First-principles data

When the (11-20) surface of MgHgZnTe3 (P3m1) (4.5 Å film) is calculated with r2SCAN, the computed band gap is 2.41 eV.
When the CuO(1 0 1) surface (P4₂/mmc) (film 7.6 angstroms in thickness) is calculated with PET-MAD-S 1.6 (machine-learned potential), the surface energy is 0.80 J/m².